Calculated properties

Crystal & Functional & Remark & n-type SBH [eV] & p-type SBH [eV] \\
\hline
cubic Ir (110)/orthorhombic GdAlO$_{3}$ (001) contact & r2SCAN+rVV10 with HSE06 band edges & this method failed a lab check: a barrier's change between two metals on one substrate; 4f levels left out & 4.30 & 2.54 \\
fcc Pt (100)/pyroxene-type BiGaO$_{3}$ (100) contact, fit 3 & r2SCAN+rVV10 with HSE06 band edges & this method failed a lab check: a barrier's change between two metals on one substrate & 0.969 & 1.97 \\
fcc Co (111)/hexagonal MoTe$_{2}$ (0001) contact, fit 2 & r2SCAN+rVV10 with HSE06 band edges & this method failed a lab check: a barrier's change between two metals on one substrate & 0.446 & 0.763 \\
cubic Laves phase ZrW$_{2}$ (110)/orthorhombic GdAlO$_{3}$ (001) contact & r2SCAN+rVV10 with HSE06 band edges & this method failed a lab check: a barrier's change between two metals on one substrate; 4f levels left out & 2.61 & 4.23 \\
ML ZrS$_{2}$/As (0001) interface & r2SCAN+rVV10 with HSE06 band edges & this method failed a lab check: a barrier's change between two contacts, against spectra & 0.277 & 1.71 \\
ML ZrS$_{2}$/Ca$_{2}$N interface & r2SCAN+rVV10 with HSE06 band edges & the sheet didn't stay whole; this method failed a lab check: a barrier's change between two contacts, against spectra & 0.276 & 1.71 \\
fcc Pt (100)/delafossite CuCrO$_{2}$ (1$\bar{1}$02) contact & r2SCAN+rVV10 with HSE06 band edges & this method failed a lab check: a barrier's change between two metals on one substrate & 2.08 & 1.18 \\
cubic Ir (100)/orthorhombic Zn$_{2}$SnO$_{4}$ (001) [spinel (100)] contact & r2SCAN+rVV10 with HSE06 band edges & this method failed a lab check: a barrier's change between two metals on one substrate & 0.577 & 2.24 \\